{"compound": "rhombohedral CaO12Pd3V4", "space_group": "R-3", "method": "r2SCAN+U", "volume dependence of the magnetic moment, ∂ln m/∂ln V": 1.00, "B [GPa]": 225}
{"compound": "monoclinic Ba2Ca6Sr", "space_group": "C2/m", "method": "r²SCAN", "Ba 5d projected DOS at the Fermi level (states/eV per Ba atom)": 0.96, "Sr 4d projected DOS at the Fermi level (states/eV per Sr atom)": 0.57, "Ca 3d projected DOS at the Fermi level (states/eV per Ca atom)": 0.49}